Computed values

crystal, symmetry, system, experimental value, functional, remark, heat of formation [eV atom⁻¹]
Mo8AlCdGe2C4, Imm2, -, -, r2SCAN+rVV10, doubtful: it includes the strain energy of another functional's geometry, -0.1
monoclinic SrScCuTe₃, "P2₁/m, No. 11", -, -, DFT-r2SCAN, -, -1.3
CsLaIn2I6, R3, -, -, WC, doubtful: it includes the strain energy of another functional's geometry, -1.2
orthorhombic Na₂LiLu₃Rh₃Sb₃, "Imm2, No. 44", -, -, DFT-r2SCAN, -, -0.7
rhombohedral Nb₇Rh₆, "R-3m, No. 166", -, -, r2SCAN+SOC, doubtful: it includes the strain energy of another functional's geometry, -0.4
tetragonal La₄YSe₅, "I4/m, No. 87", -, -, SevenNet-l3i5 (machine-learned potential), -, -1.9
MoBiO4, Pnc2, -, -, DFT-PBEsol, -, -1.7
hexagonal TeAsCl, "P6₃mc, No. 186", -, -, r2SCAN+rVV10, doubtful: it includes the strain energy of another functional's geometry, -0.4
orthorhombic iridium monoboride (IrB), "Pnma, No. 62", -, -, DFT-r2SCAN, doubtful: it includes the strain energy of another functional's geometry, -0.2
MoReS4, Pc, -, -, optB88-vdW, -, -0.8
trigonal GaSF, "P3m1, No. 156", "ultrathin sheet, 1-layer-thick film", -, rVV10, -, -1.4
rhombohedral Ba₂MgAu₆Si, "R-3m, No. 166", -, -, DFT-r2SCAN, -, -0.6
orthorhombic Sr₆SnGeO₂, "Imm2, No. 44", -, -, DFT (LDA), -, -1.8
monoclinic zirconium chloride (ZrCl₄), "P2/c, No. 13", -, "formation enthalpy -980.52 kJ/mol (polycrystal, 298.15 K, chlorination calorimetry)", PET-OMat-S+D3(BJ) (machine-learned potential), -, -2.1
CaIrFeGe2, I-4m2, -, -, SOGGA, doubtful: it includes the strain energy of another functional's geometry, -0.5
monoclinic Ru₂CoNiGe₄, "Cm, No. 8", -, -, BEEF-vdW, doubtful: it includes the strain energy of another functional's geometry, -0.2